Calculated properties

melt-quenched amorphous InGaZnO4 (quench rate 3 K/ps), O atom (bonded to 1 In, 1 Ga and 1 Zn; 3.84 Å from the defect) at interstitial H (charge -1; as a hydroxyl; nearest metals Ga at 2.4 Å, Zn at 2.5 Å, Zn at 2.6 Å, In at 2.7 Å and In at 2.8 Å); HSE06 on r²SCAN geometries (remark: such values missed their lab check; a learned potential made the glass; metals trap two of the electrons, and in HSE06 such forms are almost never as stable as charge +1; includes a lasting rearrangement of the glass); nuclear quadrupole coupling constant C_Q of ¹⁷O: 5.96 MHz